First-principles data

r2SCAN+rVV10 gives one N2 molecule in organosilicate glass (SiCOH) with CH3/Si = 2/3 (Si$_{27}$C$_{18}$O$_{45}$H$_{54}$ model) (saddle point at a single cell's diffusion bottleneck, whose center is 2 Å from the closest atom of the guest-free glass, closest contact d(N–H) = 2.61 Å) (remark: the glass is a bond-switching model; the top is approximate, as no saddle converged) a net molecular charge (Bader) of -0.02 e, a length of the intramolecular bond (r$_{intra}$) of 1.112 angstrom, a maximum atomic displacement of the glass of 0.80 angstrom and a host strain energy of 0.12 eV.
r2SCAN+rVV10 gives one H2 molecule in densified amorphous SiO2 (at one cell's bottleneck, in a ring of 8 Si and 8 O atoms, centred 1.92 Å from the nearest atom of the undisturbed glass, closest contact H to O 2.18 Å, at the transition state) (remark: the glass is a bond-switching model) a net molecular charge (Bader) of 0.00 e, a length of the intramolecular bond (r$_{intra}$) of 0.737 angstrom, a maximum atomic displacement of the glass of 1.01 angstrom, a host strain energy of 0.24 eV and a deformation energy E$_{def}$ remaining after guest removal of 0.08 eV.
r2SCAN+rVV10 predicts that one NH3 molecule in Si$_{4}$O$_{5}$N$_{2}$ glass (diffusion-path bottleneck for a single cell, surrounding ring of 7 Si, 3 N and 4 O, nearest atom of the undisturbed glass 2.03 Å from the centre, closest gas–glass pair H–O at 1.94 Å, evaluated at the transition state) (remark: a learned potential made the glass; a lower path may be missing) has a net molecular charge (Bader) of 0.05 e, a length of the molecule's longest bond of 1.008 angstrom, a maximum atomic displacement of the glass of 0.44 angstrom and a host strain energy of 0.98 eV.
r2SCAN+rVV10 predicts that one CO2 molecule in Si$_{40}$C$_{44}$H$_{60}$ model of a-SiC:H at 42 at% H (saddle point at a single cell's diffusion bottleneck, whose center is 1.45 Å from the closest atom of the guest-free glass, closest contact d(O–H) = 2.07 Å) (remark: the glass is a bond-switching model; for the intact gas, which may also react with the glass; the barrier is only a lower bound for its path) has a net molecular charge (Bader) of -0.09 e, a length of the molecule's longest bond of 1.169 angstrom, a maximum atomic displacement of the glass of 1.73 angstrom and a host strain energy of 0.88 eV.
r2SCAN+rVV10 gives one CO molecule in a-SiBCN (8 at.% H, Si$_{28}$B$_{24}$N$_{54}$C$_{8}$H$_{10}$ supercell) (static, min.-energy site, 1 cell, d(center–nearest atom) = 2.75 Å in pristine glass, min. contact d(C···Si) = 2.05 Å) (remark: the glass is a bond-switching model; bonds of the glass change; for the intact gas, which may also react with the glass; counted from a lower form of the glass) a net molecular charge (Bader) of -0.14 e, a length of the intramolecular bond (r$_{intra}$) of 1.137 angstrom, a maximum atomic displacement of the glass of 0.71 angstrom and a host strain energy of 0.44 eV.
r2SCAN+rVV10 gives one N2 molecule in C$_{96}$H$_{54}$ model of a-C:H at 36 at% H (saddle point at a single cell's diffusion bottleneck, whose center is 1.81 Å from the closest atom of the guest-free glass, closest contact d(N–H) = 1.89 Å) (remark: the glass is a bond-switching model; for the intact gas, which may also react with the glass) a net molecular charge (Bader) of -0.08 e, a length of the intramolecular bond (r$_{intra}$) of 1.116 angstrom, a maximum atomic displacement of the glass of 0.33 angstrom and a host strain energy of 0.31 eV.